Simulation summary

rutile tin(IV) oxide (P42/mnm, tetragonal), pair made of zinc replacing tin and antimony replacing tin (ZnSn–SbSn), charge 0, spin 1/2, about Cs symmetry, nucleus: Sn with 6 O at 2.06 to 2.08 Å, 4.8 Å from the atom with the most spin, mean of 2 alike; PBEsol on HSE06 geometries (remark: the isotropic part lacks core polarization); Fermi contact term of the ¹¹⁹Sn hyperfine interaction 23.5 MHz; anisotropic ¹¹⁹Sn hyperfine coupling constant b (A∥ = a + 2b) -0.20 MHz